First-principles data

CuAl2-type Ta2Ni (No. 140), absolute temperature 300 K
functional: r²SCAN
heat-carrier mean free path (median): 53 nm
median speed of heat-carrying phonons: 2.3 km/s
median lifetime of the phonons responsible for heat conduction: 26 ps

GaAl7O12 (R-3), holes
functional: HSE06 with spin–orbit coupling
300 K Seebeck coefficient when doped to 1e+18 carriers per cubic centimeter: 744 uV/K
300 K Seebeck coefficient when doped to 1e+19 carriers per cubic centimeter: 546 uV/K
300 K Seebeck coefficient when doped to 1e+20 carriers per cubic centimeter: 348 uV/K
300 K Seebeck coefficient when doped to 1e+21 carriers per cubic centimeter: 155 uV/K

rhombohedral KBOC (No. 160)
functional: r²SCAN
n (E ⊥ c): 1.568
refractive index for light polarized along the c axis: 1.521

BaYCuSe3 (Cmcm), at 300 K
functional: r2SCAN+rVV10
force from third-order IFCs as % of that from second-order IFCs at classical thermal displacements: 20
% of heat-carrying phonon scattering from 4ph processes: 10
coherence contribution to lattice thermal conductivity in percent: 7

Ba8In8O19 (Cm), electrons
functional: HSE06 with spin–orbit coupling
300 K Seebeck coefficient when doped to 1e+18 carriers per cubic centimeter: -413 uV/K
300 K Seebeck coefficient when doped to 1e+19 carriers per cubic centimeter: -221 uV/K
300 K Seebeck coefficient when doped to 1e+20 carriers per cubic centimeter: -73 uV/K
300 K Seebeck coefficient when doped to 1e+21 carriers per cubic centimeter: -11 uV/K

orthorhombic TaRh2 (No. 62), absolute temperature 300 K
functional: r²SCAN
remark: metallic, and in good metals electrons carry most of the heat; the lattice part leaves out scattering by electrons, so may be too high
κ_L along a: 5.0 W m⁻¹ K⁻¹
b-direction phonon thermal conductivity k_ph: 2.9 W m⁻¹ K⁻¹
lattice thermal conductivity along the c axis: 3.8 W m⁻¹ K⁻¹

monoclinic Fe2PdO5 (No. 15), absolute temperature 300 K
functional: r2SCAN+U
κ_L along a: 9.4 W m⁻¹ K⁻¹
b-direction phonon thermal conductivity k_ph: 10 W m⁻¹ K⁻¹
lattice thermal conductivity along the c axis: 11 W m⁻¹ K⁻¹

CrB-type strontium monogermanide, negative charge carriers (e⁻)
functional: r2SCAN with spin–orbit coupling
remark: The undoped crystal's own electrons and holes change the coefficient by 10 μV/K or more up to 10²¹ per cm³ at 300 K, up to 10²¹ at 600 K and up to 10²¹ at 900 K, and the second set's often at heavier doping and lower temperature too. Those values hang on the overlap, and on giving electrons and holes the same relaxation time. r2SCAN can close a real gap
600 K Seebeck coefficient when doped to 1e+18 carriers per cubic centimeter: -8 uV/K
600 K Seebeck coefficient when doped to 1e+19 carriers per cubic centimeter: -8 uV/K
600 K Seebeck coefficient when doped to 1e+20 carriers per cubic centimeter: -9 uV/K
600 K Seebeck coefficient when doped to 1e+21 carriers per cubic centimeter: -13 uV/K

pyrochlore scandium pyrosilicate
functional: r²SCAN
Si–O nearest-neighbor distance: 1.78 Å
Sc–O nearest-neighbor distance: 2.01 Å

orthorhombic KCaVO4 (No. 63)
functional: r²SCAN
mean phonon frequency ⟨ω⟩ for K atoms: 156 cm^-1
mean phonon frequency ⟨ω⟩ for Ca atoms: 196 cm^-1
mean phonon frequency ⟨ω⟩ for V atoms: 423 cm^-1
mean phonon frequency ⟨ω⟩ for O atoms: 410 cm^-1

Tl2MnHf2Se6 (C2/m), at 300 K
functional: r2SCAN+rVV10
κ_ph: 0.76 W m⁻¹ K⁻¹
κ_L (isotopically pure): 0.77 W m⁻¹ K⁻¹
lattice thermal conductivity at a crystallite size of 100 nm: 0.62 W m⁻¹ K⁻¹
thermal diffusivity α (lattice only): 0.51 mm²/s
C_V: 1.49 MJ/(m³ K)
heat-capacity-weighted mean anharmonic linewidth relative to frequency (%): 4.2

BaIn2Se4 (I422), at 300 K
functional: r2SCAN+rVV10
median phonon group velocity (heat-carrying modes, minimum-κ direction): 1.0 km/s
median τ of heat-carrying phonons along the direction of lowest κ: 17 ps